DFT results

LC-ωPBE+SOC run on RbMg₄Sb₃ (P4/mmm), at 8 GPa finished: cell volume per atom = 25.2 Å^3/atom
GGA-PBEsol run on AlB₃N₄ (P4̄3m), -1.5% [110] uniaxial strain, lateral dimensions fixed finished: total energy per atom referenced to zero strain = 3.439 meV/atom, tension-positive uniaxial stress = -10.49 GPa
SevenNet-l3i5 (machine-learned potential) run on SrSbAs2 (C2/m) finished: enthalpy of formation = -0.52 eV atom⁻¹
SevenNet-l3i5 (machine-learned potential) run on Cu₂MgGeS₂Te₂ (Fmm2) finished: enthalpy of formation = -0.40 eV atom⁻¹
HISS run on IrIn₂ (C2/m), biaxial ε_∥ = +4.5%, (001) plane finished: calculated E_gap = 0.00 eV
HSE run on Ba₂CoSi (R3m) finished: cell volume per atom = 33.8 Å^3/atom
r²SCAN run on Cr₃N (P6₃22), -4.5% biaxial strain in (0001), no Poisson relaxation finished: lowest optical-branch frequency at the BZ center (negative for an imaginary mode) = 154.3 1/cm
PBEsol+SOC run on MnNi3 (R-3m) finished: mean density of states in a window of roughly ±0.4 eV centred on E_F = 1.191 states/eV per atom, largest on-site spin moment = 3.172 μB, highest atom-resolved orbital moment m_L in absolute value = 0.025 μB; vs expt.: MnNi3 (Pm-3m): ordered moment 3.18 μB (powder, for Mn, ordered, W = 0.905, neutron diffraction)
GGA-PBEsol run on Ge3Si2 (R-3m), +4.5% biaxial strain in the (0001) plane (remark: without LO-TO splitting) finished: maximum zone-center phonon frequency (no LO-TO splitting) = 418 1/cm
PBEsol+U run on paramontroseite vanadium dioxide, biaxial ε_∥ = -1.2%, (010) plane finished: mean density of states in a window of roughly ±0.4 eV centred on E_F = 0.114 states/eV per atom, spin polarization near the Fermi level = 99.96 %, largest on-site spin moment = 1.087 μB
r²SCAN run on BaOsO₃ (Pm3̄m) finished: lowest optical-branch frequency at the BZ center (negative for an imaginary mode) = 128.5 1/cm
HSE run on TlAlPAs (R3m), keeping the InAlPAs lattice finished: calculated smallest direct gap = 0.879 eV
EAM (force field) run on Pt₂Cu₅Ni (I4/mmm), biaxial ε_∥ = +1%, (100) plane finished: lowest optical-branch frequency at the BZ center (negative for an imaginary mode) = 58.48 1/cm
GGA-PBEsol run on AgIn₂BiS₂ (I4̄m2) (remark: metallic, and in good metals electrons carry most of the heat; the lattice part leaves out scattering by electrons, so may be too high) finished: lowest optical-branch frequency at the BZ center (negative for an imaginary mode) = 21.41 1/cm, average lattice thermal conductivity at room temperature = 0.682 W/m-K, in-plane (⊥ c) lattice thermal conductivity at room temperature = 0.873 W/m-K, directionally averaged lattice thermal conductivity at room temperature without isotope scattering = 0.683 W/m-K
PET-OMat-S (machine-learned potential) run on ordered Zn₀.₅Cd₀.₅Se₀.₂₅S₀.₅Te₀.₂₅ (Cm) finished: bulk modulus B = 50 GPa
r²SCAN run on K₄SeSO₆ (P3m1), biaxial ε_∥ = -1%, (0001) plane finished: cell volume per atom = 18.2 Å^3/atom
HSE06+D3(BJ) run on gallium(I) bromide (C2/m), keeping the GaCl lattice finished: calculated E_gap = 0.96 eV
GAM run on Ba₃Ca₂SnS₆ (C2) (remark: doubtful) finished: conduction-band effective mass = 0.56 m_e
rVV10 run on Ta₂HfSnSe₈ (C2/m) finished: enthalpy of formation = -0.73 eV atom⁻¹
PBEsol+D3(BJ) run on KNa₂TlCl₄ (P2/m) (remark: doubtful: it includes the strain energy of another functional's geometry) finished: enthalpy of formation = -1.73 eV atom⁻¹
HSE06+D3(BJ) run on Hf2SnSSe5 (P3m1) finished: calculated smallest direct gap = 1.685 eV, hole effective mass (harmonic mean over directions) = 0.293 m_e, G_Hill = 28.63 GPa, Young's modulus E in the Hill approximation = 70.05 GPa, c11 = 133.3 GPa, c12 = 27.98 GPa
HSE run on YAlCO (P63mc) finished: bulk modulus B = 165 GPa
r²SCAN run on rhombohedral lanthanum aluminate, +0.8% strain applied along the [0001] axis finished: total energy per atom referenced to zero strain = 0.842 meV/atom, tension-positive uniaxial stress = 3.077 GPa
PET-OMAD-S (machine-learned potential) run on CdZn₂SeTe₂ (P2), +2.4% strain applied along the [010] axis finished: cell volume per atom = 25.2 Å^3/atom
GGA-PBEsol run on In6AlAs7 (R3m), on the lattice of In6AlP7 finished: calculated E_gap = 0.35 eV
GGA-PBEsol run on Rb2HgGeSe4 (I-42m), -1.5% biaxial strain in the (100) plane, other dimensions held finished: lowest optical-branch frequency at the BZ center (negative for an imaginary mode) = 33.81 1/cm, average electronic part of the relative permittivity = 6.318, n_avg (long-wavelength limit, mean over directions) = 2.514
PET-MAD-S 1.6 (machine-learned potential) run on platinum pernitride (Pa3̄), biaxial ε_∥ = +2.4%, (001) plane finished: total energy per atom referenced to zero strain = 23.25 meV/atom, mean in-plane stress σ_∥ (positive = tensile) = 15.79 GPa
GGA-PBEsol run on Heusler TiCo₂Al (Fm3̄m) finished: total magnetic moment per atom = 0.24 Bohr magnetons per atom; vs expt.: saturation moment per atom 0.175 μB (L2_1)
r2SCAN+D3(BJ) run on NbSn₂S₆ (R3̄) finished: lowest optical-branch frequency at the BZ center (negative for an imaginary mode) = -82.52 1/cm
GGA-PBEsol run on B₄NAs₂Sb (I4̄2m), at 0.5 GPa finished: lowest optical-branch frequency at the BZ center (negative for an imaginary mode) = 184.9 1/cm
HSE run on Cs₂AuCdI (P4/nmm) finished: mean density of states in a window of roughly ±0.2 eV centred on E_F = 0.265 states/eV per atom
r²SCAN run on CaY₃ (P6̄m2) finished: in-plane ρλ product = 30.71 10⁻¹⁶ Ω m², ρ_0λ along c = 71.68 10⁻¹⁶ Ω m²